Calculated properties

Within r2SCAN+rVV10, Ni in Fm-3m is found to have a calculated density of 9.36 g/cm³, a signed distance to the hull of all other phases (positive above) of 0 meV per atom, an E_coh of 4.91 eV/atom and a DOS at EF of 1.16 per eV per atom. As measured, it has a density of 8.9 g/cm³ (cubic, 293 K) and a cohesive energy of 103 kcal/mol (heat of atomisation).
Within r2SCAN, SrLaTa2O3N3 in P1 is found to have a calculated density of 8.52 g/cm³, a signed distance to the hull of all other phases (positive above) of 44 meV per atom and an E_coh of 6.87 eV/atom.